Computed values

When Al on Ga's site with added H near the interface of amorphous Al2O3 on β-Ga2O3(-201) (interface 1, 2.3 Å deep in β-Ga2O3) is calculated with DFT-r2SCAN (remark: one site in one model; its depth differs with its charge; not checked against measurements), the binding energy (positive if bound) relative to interstitial H 4.3 Å into the β-Ga2O3 (Fermi level at the VBM of β-Ga2O3) is 0.05 eV, the binding energy (positive if bound) relative to interstitial H 4.3 Å into the β-Ga2O3 (Fermi level at mid-gap of β-Ga2O3) is 0.05 eV and the binding energy (positive if bound) relative to interstitial H 4.3 Å into the β-Ga2O3 (Fermi level at the CBM of β-Ga2O3) is 0.05 eV.